DFT results

Ge₂Se₃Sn (space group P3̄m1, No. 164) / DFT (PBEsol) / volume: 23.0 Å³ per atom